Computed values

1. double perovskite Ba2LuTaO6, Mo at the Ta position, substituted fraction x = 1/4: r²SCAN ΔE_sub 4.23 eV
2. Au3Cu in Pm-3m, Cd substituting for Au, 1 in 24: r²SCAN lattice parameter a 4.018 Å, average distance from the dopant site to its 12 nearest neighbors 2.853 Å, volume change per atom 0.454 %
3. Sc2S in P4/nmm: LDA density of states within about 0.4 eV of the Fermi energy 0.847 states/eV per atom
4. CoMnO3 in R-3, neutral Mn interstitial, 40-site supercell: r²SCAN net spin magnetic moment per cell 4.999 Bohr magnetons, highest spin moment of any atom 3.478 Bohr magnetons
5. InGa2N3 in Pmn21: GGA-PBEsol volume per atom 12.6 Å3/atom
6. hexagonal HgO, Fe at the Hg position, substituted fraction x = 1/12: HSE (remark: doubtful: it includes the strain energy of another functional's geometry) ΔE_sub -1.70 eV
7. Mg6SSe5 in C2/m, (010) surface, 17.2 Å film: HSEsol theoretical electronic band gap 1.99 eV
8. RuAsSe in P21: GGA-PBEsol formation energy from the elements -0.47 eV per atom